Computed values

Formula; Case; Theory; Remark; Spin multiplicity of the ground state
gaseous Fe(acnac)3; acnac: 4-methylamino-3-penten-2-onato; ωB97M-V//PBE0-D3(BJ); a ground state's spin is unsure; 2